According to HSE06 hybrid DFT, amorphous gallium zinc oxide (Ga:Zn = 1:1 in atomic ratio) with interstitial fluorine (site where it relaxes to a fluoride ion in the -1 charge state, F coordinated to Ga (1.88 Å) and Zn (2.14 Å), Fermi level at the CBM, relative to ½F₂) (remark: a learned potential made the glass; not checked against measurements; one site in one model) has an E_form, charge state -1 of -3.56 eV.
According to rev-vdW-DF2, CH2C(O)CHCC adsorbed on Al/Ru-terminated RuAl(110) (remark: this method missed its lab check) has an energy of formation from CH₄(g), H₂O(g) and H₂(g) of 5.25 eV.
According to optB88-vdW//rev-vdW-DF2, Al(CH₃)₂_ad on the Al₃Sc(111) facet terminated by both Al and Sc and already bearing Cl adatoms at an areal density of 8.6 nm⁻² (surface cell area 1.16 nm²) (remark: the same calculation in rev-vdW-DF2 missed its lab check on clean surfaces; the layer rearranges into a higher form than its reference, and a lower one may exist) has an E_form (ref. Al(s), CH₄(g), H₂(g)) of 0.18 eV.
According to r2SCAN meta-GGA, interstitial H near the a-La₂O₃/a-HfO₂ interface (depth 2.6 Å in a-HfO₂ from interface 1, 1 O bonds at charge +1, 1 Hf + 2 La bonds at charge -1, Fermi level at the a-La₂O₃ valence-band maximum, referenced to H₂ molecules) (remark: one site in one model; its depth differs with its charge; not checked against measurements) has an E_form(q = -1) of 2.51 eV.
At the RPBE//rev-vdW-DF2 level, nitrogen adatom on Si-terminated NbSi₂(101̄2) bearing 15.6 preadsorbed Si atoms per square nanometre (surface cell area 1.53 nm²) (remark: the same calculation in rev-vdW-DF2 missed its lab check on clean surfaces; the surface itself rearranges; the layer rearranges into a lower form than its reference; the layer has a lower arrangement that the search missed; the layer is metastable) shows a reaction energy of formation from gaseous NH₃ and gaseous H₂ of 0.23 eV and a ΔE_ads relative to the clean surface (positive = weaker adsorption) of 0.17 eV.
According to rev-vdW-DF2, SiH2Cl adsorbed on Ni-terminated δ-Ni2Si(100) (axes b < a < c) precovered with 5.7 CO per nm² (1.05 nm² cell) (remark: this method missed its lab check on clean surfaces; the layer rearranges into a higher form than its reference, and a lower one may exist) has an energy of formation from SiH₄(g), HCl(g) and H₂(g) of -1.98 eV and a ΔE_ads relative to the clean surface (positive = weaker adsorption) of 0.72 eV.
According to r2SCAN+rVV10//rev-vdW-DF2, H* on Si-terminated CoSi₂(111) with N preadsorbed at a coverage of 5.4 nm⁻² (surface cell area 1.12 nm²) (remark: the same calculation in rev-vdW-DF2 missed its lab check on clean surfaces; the surface itself rearranges; the layer rearranges into a lower form than its reference; may include a further rebuilding of the surface; the layer is metastable) has a ΔEf (vs. H₂(g)) of -0.38 eV and a ΔE_ads relative to the clean surface (positive = weaker adsorption) of 0.12 eV.
At the r2SCAN+rVV10//rev-vdW-DF2 level, SiHF/Pt(111) (remark: the same calculation in rev-vdW-DF2 missed its lab check) shows an energy of formation from HF(g), SiH₄(g) and H₂(g) of -3.41 eV.
According to optB88-vdW//rev-vdW-DF2, adsorbed O atom on HfN(100) with mixed Hf–N termination (remark: the same calculation in rev-vdW-DF2 missed its lab check) has a reaction energy of formation from gaseous H₂O and gaseous H₂ of -1.42 eV.
At the RPBE//rev-vdW-DF2 level, CH₃CCCCH₂* on Al/Rh-terminated RhAl(110) precovered with 15.8 Al*/nm² (surface cell area 1.01 nm²) (remark: the same calculation in rev-vdW-DF2 missed its lab check on clean surfaces; the surface itself rearranges) shows a reaction energy of formation from gaseous CH₄ and gaseous H₂ of 7.09 eV and a ΔE_ads relative to the clean surface (positive = weaker adsorption) of -0.18 eV.
At the HISS level, O_i near the o-Hf₀.₅Zr₀.₅O₂(100)/a-SiO₂ interface (0.4 Å into the orthorhombic Hf0.5Zr0.5O2 from interface 2, bonded to 1 Hf + 1 Si + 1 Zr at charge +2, bonded to 1 Hf + 1 Si + 1 Zr at charge -2, Fermi level at the VBM of orthorhombic Hf0.5Zr0.5O2, against O2 molecules) (remark: one site in one model; its rebonding leaves an atom further out short of a bond; the defect moves or rebonds away from this site; its depth differs with its charge; not checked against measurements) shows an E_form(q = +2) of -3.24 eV.
At the rev-vdW-DF2 level, SiHI₂ adsorbed on the Si-terminated Mo₃Si(110) surface pre-covered by 7.4 Br nm⁻² (surface cell area 1.35 nm²) (remark: this method missed its lab check on clean surfaces; the layer rearranges into a higher form than its reference, and a lower one may exist; an adsorbed state may be short-lived) shows an energy of formation from HI(g), SiH₄(g) and H₂(g) of -0.95 eV and a ΔE_ads relative to the clean surface (positive = weaker adsorption) of 2.38 eV.
According to HSE06 hybrid DFT, interstitial H near the interface of SiO2 on the polar faces of 4H-SiC (model 3) (3.1 Å into the amorphous SiO2 from interface 1, the Si face, (0001), of 4H-SiC against SiO2, bonded to 1 O at charge +1, bonded to 1 Si at charge -1, Fermi level at the VBM of 4H-SiC, against H2 molecules) (remark: one site in one model; its depth differs with its charge; not checked against measurements) has an E_form(q = +1) of -0.57 eV.
At the r2SCAN meta-GGA level, a P vacancy near the interface of Al2O3 on In-terminated InP(001) (7.9 Å into the InP from interface 2, the lower cation-terminated (001) face of InP against Al2O3, at a site bonded to 4 In, Fermi level at the VBM of InP, against black P) (remark: one site in one model; not checked against measurements) shows an E_form(q = +3) of 2.09 eV, an E_form(q = +2) of 2.26 eV, an E_form(q = +1) of 2.16 eV, an E_form(q = 0) of 2.98 eV and an E_form(q = -1) of 3.62 eV.
According to r2SCAN+rVV10//rev-vdW-DF2, BH₂ on iridium(111) with a Me-amd precoverage of 2.5 per nm² (1.61 nm² cell, Me-amd: N,N'-dimethylacetamidinate) (remark: the same calculation in rev-vdW-DF2 missed its lab check on clean surfaces) has a reaction energy of formation from gaseous BH₃ and gaseous H₂ of -2.42 eV.
According to rev-vdW-DF2, CHCHCCH(O)CH₂CH₂CC/Rh(100) (remark: this method missed its lab check) has an energy of formation from CH₄(g), H₂O(g) and H₂(g) of 6.63 eV.
At the HISS level, Na interstitial defect near the interface between SiO₂ and the underlying Si₃N₄ (4.4 Å into the amorphous Si3N4 from interface 2, bonded to 4 N at charge +1, bonded to 4 N at charge -1, Fermi level at the VBM of amorphous Si3N4, against bcc Na) (remark: one site in one model; a hybrid's energy for a metal is a doubtful reference; not checked against measurements) shows an E_form(q = +1) of -3.28 eV, an E_form(q = 0) of 0.18 eV and an E_form(q = -1) of 2.33 eV.
According to HSE06 hybrid DFT, interstitial O near the a-Al₂O₃/a-InGaZnO₄ interface (within amorphous Al₂O₃, 0.9 Å off interface 2, attached to 2 O in charge state q = +2, to 3 Al in charge state q = -2, electron chemical potential at the VBM of a-InGaZnO₄, O₂ molecules as reference) (remark: one site in one model; not checked against measurements) has an E_form(q = -1) of 3.61 eV and an E_form(q = -2) of 5.43 eV.
According to rev-vdW-DF2, atomic H adsorbed on Ru(10-15) precovered with 5.9 CO per nm² (1.69 nm² cell) (remark: this method missed its lab check on clean surfaces) has a ΔEf (vs. H₂(g)) of -0.61 eV.
According to RPBE//rev-vdW-DF2, Ni(Me-amd)2 adsorbed on Ni/Si-terminated NiSi(010) (axes b < a < c) (Me-amd: N,N'-dimethylacetamidinate) (remark: the same calculation in rev-vdW-DF2 missed its lab check; the surface itself rearranges; some starts fell apart, so it may be short-lived; may include a sideways shift of the top layer, which this method favours) has a formation energy relative to Ni(s), CH₄(g), NH₃(g) and H₂(g) of 9.19 eV.
At the HISS level, interstitial Li near the a-Al₂O₃/a-InGaZn₄O₇ interface (1.3 Å into the amorphous Al2O3 from interface 1, bonded to 4 O at charge +1, Fermi level at the VBM of amorphous InGaZn4O7, against bcc Li) (remark: one site in one model; a hybrid's energy for a metal is a doubtful reference; not checked against measurements) shows an E_form(q = +1) of -5.23 eV.
At the optB88-vdW//rev-vdW-DF2 level, CH₃N(CH₃)CH₂CH₂N on the Al-terminated (101̄1) surface of Ni₂Al₃ (remark: the same calculation in rev-vdW-DF2 missed its lab check) shows an energy of formation from CH₄(g), NH₃(g) and H₂(g) of 1.57 eV.
At the r2SCAN+rVV10//rev-vdW-DF2 level, ZrF2 adsorbed on Al-terminated D023-ZrAl3(110) (remark: the same calculation in rev-vdW-DF2 missed its lab check) shows an E_form (ref. Zr(s), HF(g), H₂(g)) of -4.42 eV.
According to HISS, Sn on Ga's site near the interface of amorphous SiO2 on amorphous InGaZnO4 (model 2) (3.9 Å into the amorphous InGaZnO4 from interface 1, at a site bonded to 4 O, Fermi level at the VBM of amorphous InGaZnO4, against grey Sn and α-Ga) (remark: one site in one model; a hybrid's energy for a metal is a doubtful reference; not checked against measurements) has an E_form(q = +1) of -1.75 eV.